{"formula": "the reaction Ru(cymene)(tmm)* + O* → Ru(cyclo[C(C(CH3)2)CHCHC(CH3)CHCH])(tmm)* + OH* on Ru(0001) precovered with 7.5 O per nm²", "case": "1.59 nm² cell, cymene: p-cymene, tmm: trimethylenemethane", "xc": "rev-vdW-DF2", "remark": "this method missed its lab check on clean surfaces' barriers", "activation barrier from the separately adsorbed reactants [eV]": 1.28}
{"formula": "step in which adsorbed CHCHCHCHCC and adsorbed O react to give adsorbed CCHCHCHCC and adsorbed OH on Rh(100)", "xc": "optB88-vdW//rev-vdW-DF2", "remark": "the same calculation in rev-vdW-DF2 missed its lab check", "activation barrier from the separately adsorbed reactants [eV]": 0.93}
{"formula": "RuCl2(CO)3* + H* -> RuCl(CO)3* + HCl* on Al/Ru-terminated RuAl (110)", "xc": "optB88-vdW//rev-vdW-DF2", "remark": "the same calculation in rev-vdW-DF2 missed its lab check; the barrier may be too low, as DFT didn't follow the whole path; the saddle is mainly another motion than the bond's breaking", "activation barrier from the separately adsorbed reactants [eV]": 1.48}
{"formula": "surface step NiCl* + H* → Ni* + HCl* over Al-terminated Ni2Al3(10-11)", "xc": "optB88-vdW//rev-vdW-DF2", "remark": "the same calculation in rev-vdW-DF2 missed its lab check; the path's real top is probably higher; only an estimate, as no saddle converged", "activation barrier from the separately adsorbed reactants [eV]": 2.45}
{"formula": "surface reaction MoCl5* + H* → MoCl4* + HCl* on an Mo/Si-terminated tetragonal MoSi2(110) slab", "xc": "optB88-vdW//rev-vdW-DF2", "remark": "the same calculation in rev-vdW-DF2 missed its lab check; the saddle is only one stage's, and another may be higher; DFT didn't follow the whole path", "activation barrier from the separately adsorbed reactants [eV]": 1.99}
{"formula": "the reaction MoH2Cp2* + O* → MoH2(cyclo[CCHCHCHCH])(Cp)* + OH* on Mo(321) precovered with 10.8 O per nm²", "case": "1.67 nm² cell", "xc": "rev-vdW-DF2", "remark": "this method missed its lab check on clean surfaces' barriers; an adsorbate's ring lies on the surface, and has nearly left its metal; an adsorbed state may be short-lived; it may split as it lands; the barrier may be far too high, as the path may not begin at the reactant's lowest pose", "activation barrier from the separately adsorbed reactants [eV]": 2.05}
{"formula": "reaction H2* + Br* → HBr* + H* on Si-terminated ZrSi2(021) (axes c < a < b)", "xc": "r2SCAN+rVV10//rev-vdW-DF2", "remark": "the same calculation in rev-vdW-DF2 missed its lab check", "activation barrier from the separately adsorbed reactants [eV]": 1.42}
{"formula": "the reaction Co(EtCp)2* + H* → Co(EtCp)* + EtCpH* on Co/Si-terminated CoSi2(110)", "case": "EtCpH: 1-ethylcyclopentadiene", "xc": "RPBE//rev-vdW-DF2", "remark": "DFT didn't follow the whole path", "activation barrier from the separately adsorbed reactants [eV]": 2.05}
{"formula": "the reaction Ni(iPr-amd)2* + H* → Ni(iPr-amd)* + HiPr-amd* on Ni/Si-terminated NiSi(010) (axes b < a < c)", "case": "HiPr-amd: N,N'-diisopropylacetamidine, iPr-amd: N,N'-diisopropylacetamidinate", "xc": "r2SCAN+rVV10//rev-vdW-DF2", "remark": "the same calculation in rev-vdW-DF2 missed its lab check; the surface itself rearranges; the barrier may be far too high, as the path may not begin at the reactant's lowest pose; only an estimate, as no saddle converged", "activation barrier from the separately adsorbed reactants [eV]": 1.40}
{"formula": "surface step Al(CH3)2Cl2* + Cu* → Al(CH3)Cl2* + Cu(CH3)* on the Al/Cu-terminated (001) surface of η2-CuAl, indexed with axes b < c < a", "xc": "rev-vdW-DF2", "remark": "this method missed its lab check; the saddle is only one stage's, and another may be higher; DFT didn't follow the whole path", "activation barrier from the separately adsorbed reactants [eV]": 0.72}
{"formula": "step NH3* + Cl* → NH2* + HCl* on NiAl(100) with Al termination", "xc": "rev-vdW-DF2", "remark": "this method missed its lab check; a lower minimum lies just before the saddle; a reactant or product has no intact minimum", "activation barrier from the separately adsorbed reactants [eV]": 1.75}
{"formula": "step in which adsorbed CH2C(O)CHC(O)O and adsorbed O react to give adsorbed CHC(O)CHC(O)O and adsorbed OH on Pt(111)", "xc": "RPBE//rev-vdW-DF2", "activation barrier from the separately adsorbed reactants [eV]": 1.61}
{"formula": "ZrBr2* + H* → ZrBr* + HBr* on Al-terminated D0₂₃-ZrAl3(110)", "xc": "r2SCAN+rVV10//rev-vdW-DF2", "remark": "the same calculation in rev-vdW-DF2 missed its lab check", "activation barrier from the separately adsorbed reactants [eV]": 2.17}
{"formula": "reaction Ir(cod)(Cp)* + O* → Ir(cod)* + cyclo[CH(O)CHCHCHCH]* on Ir(211)", "case": "cod: 1,5-cyclooctadiene", "xc": "optB88-vdW//rev-vdW-DF2", "remark": "the same calculation in rev-vdW-DF2 missed its lab check; an adsorbate's ring lies on the surface, and has nearly left its metal; the saddle is only one stage's, and another may be higher; the barrier may be far too high, as the path may not begin at the reactant's lowest pose; DFT didn't follow the whole path", "activation barrier from the separately adsorbed reactants [eV]": 2.66}
{"formula": "the reaction TaBr5* + H* → TaBr4* + HBr* on Si-terminated TaSi2(10-12) precovered with 13.8 H per nm²", "case": "1.53 nm² cell", "xc": "RPBE//rev-vdW-DF2", "remark": "it may split as it lands; the surface itself rearranges; the barrier may be too high, as the path starts above the reactants' lowest state; the layer rearranges into a higher form than its reference, and a lower one may exist", "activation barrier from the separately adsorbed reactants [eV]": 1.59}
{"formula": "step SiH4* + I* → SiH3* + HI* on Mo5Si3(110) with Si termination", "xc": "optB88-vdW//rev-vdW-DF2", "remark": "the same calculation in rev-vdW-DF2 missed its lab check; the barrier may be too low, as DFT didn't follow the whole path; a much lower path may exist", "activation barrier from the separately adsorbed reactants [eV]": 2.30}